Computed values

1. interstitial H near the interface of SiO2 on the polar faces of 4H-SiC, 4.1 Å into the amorphous SiO2 from interface 2, the C face, (000-1), of 4H-SiC against SiO2, bonded to 1 O at charge +1, bonded to 1 Si at charge -1: HSE06 (remark: one site in one model; shallow levels aren't counted) favored charge state with the Fermi energy at the 4H-SiC VBM 1 e, stable charge state at the CBM of 4H-SiC -1 e